P2RbSe7Zr (C2, #5) by r²SCAN+rVV10 -> quadrupole coupling size (Zr) 31.9 MHz, highest NQR line (Zr) 9.51 MHz, field gradient Vzz (P) 2.51 ×10²¹ V/m², field gradient's asymmetry (P) 0.02
BaCu4Sb2 (barium copper antimonide) (R-3m, #166) by r2SCAN -> electrons per atom (filled shells, Ba 5p) 6.0, band centre from the Fermi level (filled shells, Ba 5p) -14.16 eV, electrons per atom (filled shells, Cu 3d) 9.8, band centre from the Fermi level (filled shells, Cu 3d) -3.18 eV, electrons per atom (filled shells, Sb 5s) 1.7, band centre from the Fermi level (filled shells, Sb 5s) -9.98 eV
intermetallic TiV3W4 (Pmmm, #47) by r2SCAN -> reflectance (450 nm) 54 %, reflectance (550 nm) 56 %, reflectance (633 nm) 56 %, reflectance (650 nm) 56 %
intermetallic CuZn3 (Pmmn, #59) by r2SCAN -> plasma frequency 8.96 eV, rms Fermi velocity 13.8 ×10⁵ m/s, resistivity times mean free path 8.68 ×10⁻¹⁶ Ω m², lowest plasma frequency 8.79 eV, highest plasma frequency 9.05 eV, resistivity times mean free path along best axis 8.52 ×10⁻¹⁶ Ω m²